With the study of doping limits (r2SCAN+rVV10, against HSE06's band edges), we obtain for ilmenite-type TiSnO3 (space group R-3, #148) a n-type doping limit below the conduction-band bottom of 0.37 eV and a p-type doping limit above the valence-band top of 0.08 eV.
Calculations on MgBe2P2 (space group P-3m1) with the study of doping limits (r2SCAN+rVV10, against HSE06's band edges) yield a n-type doping limit below the conduction-band bottom of -0.02 eV, a p-type doping limit above the valence-band top of -0.61 eV and a lower doping limit of -0.61 eV.
With the study of doping limits (r2SCAN, against HSE06's band edges), we obtain for Cd4ZnO5 (space group R3m, #160) a n-type doping limit below the conduction-band bottom of -2.11 eV, a p-type doping limit above the valence-band top of 0.78 eV and a lower doping limit of -2.11 eV.
Calculations on CrVO4-type InVO4 with the study of doping limits (r2SCAN, against HSE06's band edges) yield a n-type doping limit below the conduction-band bottom of 0.11 eV and a p-type doping limit above the valence-band top of 1.45 eV.
With the study of doping limits (r2SCAN, against HSE06's band edges), we obtain for stannite-type CuZn2GaS4 a n-type doping limit below the conduction-band bottom of 0.83 eV, a p-type doping limit above the valence-band top of 0.37 eV and a lower doping limit of 0.37 eV.
Calculations on TcAlSi (space group I4mm, #107) with the study of doping limits (r2SCAN, against HSE06's band edges) yield a n-type doping limit below the conduction-band bottom of -0.03 eV, a p-type doping limit above the valence-band top of -0.09 eV and a higher doping limit of -0.03 eV.
With the study of doping limits (r2SCAN+rVV10, against HSE06's band edges), we obtain for AgHg2GaTe4 (space group I-42m, #121) a n-type doping limit below the conduction-band bottom of -0.08 eV and a p-type doping limit above the valence-band top of 0.17 eV.
With the study of doping limits (r2SCAN, against HSE06's band edges), we obtain for Ca3NBr3 (space group P21/m, #11) a n-type doping limit below the conduction-band bottom of -0.08 eV and a p-type doping limit above the valence-band top of 1.83 eV.
With the study of doping limits (r2SCAN, against HSE06's band edges), we obtain for AgZn2InTe4 (space group I-42m) a n-type doping limit below the conduction-band bottom of 0.391 eV and a p-type doping limit above the valence-band top of 0.22 eV.
With the study of doping limits (r2SCAN+rVV10, against HSE06's band edges), we obtain for Na4SeS (space group P4/mmm, #123) a n-type doping limit below the conduction-band bottom of -0.73 eV and a p-type doping limit above the valence-band top of 0.60 eV.
Calculations on KLiO (space group Cmce, #64) with the study of doping limits (r2SCAN, against HSE06's band edges) yield a n-type doping limit below the conduction-band bottom of 0.74 eV and a p-type doping limit above the valence-band top of -0.13 eV.
Calculations on CsPrZnTe3 (space group Cmcm) with the study of doping limits (r2SCAN+rVV10, against HSE06's band edges) yield a n-type doping limit below the conduction-band bottom of 0.24 eV, a p-type doping limit above the valence-band top of -0.03 eV and a higher doping limit of 0.24 eV.